Computed values

According to PBE, NiAs-type ScTe in P63/mmc has a density of 5.564 g/cc, an average nearest-neighbour interatomic distance of 2.954 angstrom, a lattice constant a of 4.122 angstrom, a c lattice constant of 6.998 angstrom and an average distance from the Sc site to its 6 nearest neighbors of 2.954 angstrom. Experimentally, it has a density of 5.65 g/cm³ (hexagonal, 298 K) and a = 4.12, c = 6.748 Å (NiAs type, 298 K).
At the PBEsol level, HfRe2 in P63/mmc ((0001) in-plane biaxial strain of +1.5%) shows a density of electronic states g(E) within roughly 0.4 eV on either side of the Fermi level of 0.875 states/eV per atom, an E(ε) − E(0) of 9.950 meV atom⁻¹ and an average in-plane normal stress (+ tensile, − compressive) of 6.180 GPa.
According to PBEsol, MnNi in Amm2 (+1% uniaxial strain parallel to [010]) (remark: doubtful: the average over energy may be far from the value at the Fermi level itself, and can even change the other way) has a density of electronic states g(E) within roughly 0.4 eV on either side of the Fermi level of 1.261 states/eV per atom.
According to HSE03, Co3O8Zn2 in P63mc ((0001) in-plane biaxial strain of +1%) has a maximum spin magnetic moment on a single atom of 0.825 μ_B.
At the PBE level, La5Pb3 in P63/mcm shows a volume of 35.5 Å3/atom.
According to r2SCAN, HfSiO4 (hafnium silicate) in P-6m2 ((10-10) in-plane biaxial strain of +2%) has a c lattice constant of 9.599 angstrom, a density of 3.224 g/cc, an average nearest-neighbour interatomic distance of 1.700 angstrom, a distance from oxygen to the closest atom in its first coordination shell of 1.618 angstrom, a longest O–neighbour distance in the first coordination sphere of 1.958 angstrom and a strain along the (10-10) plane normal of -2.608 %. As measured, unstrained HfSiO4 (hafnon, zircon type, I41/amd) has a density of 7 g/cm³.
According to PBEsol, CsFGeI2 in P4/mmm has an average electron effective mass of 0.11 m_0.
At the PBEsol level, PtNiGe2 in Pmc21 (-2.4% uniaxial strain along [010]) shows a density of electronic states g(E) within roughly 0.2 eV on either side of the Fermi level of 0.262 states/eV per atom, an E(ε) − E(0) of 3.935 meV atom⁻¹ and a stress along the uniaxial loading direction (positive for tension) of -3.437 GPa.